Simulation summary

Task: estimate the r2SCAN+rVV10 result for Rb5As2Br2 (space group Cmce).
Answer: bulk modulus 16 GPa

Q: What does the study of adsorption in HSE06+D4 (starting from r2SCAN's structures) give for the (10-10) facet of TbNi3Cu2 (space group P6/mmm, #191)?
A: The adsorption energy of O by HSE06+D4 is -2.13 eV, the adsorption energy of N by HSE06+D4 is -1.06 eV and the adsorption energy of N less that of O by HSE06+D4 is 1.06 eV.